First-principles data

Within r2SCAN on r2SCAN+rVV10 geometries, a surface Hf atom (bonded to 7 O; 1.8 Å below the adsorbate-free surface's top heavy atom) beside intact adsorbed Hf(OMe)4 on hydroxylated monoclinic HfO2(-111), with 2.3 terminal OH and 2.3 bridging OH per nm² (coverage 0.76 per nm²) (remark: a bond of the surface opens) is found to have a Bader effective charge of hafnium in the ground state of 2.66 e and a Bader charge of Hf with the core hole (hole charge included) of 2.82 e.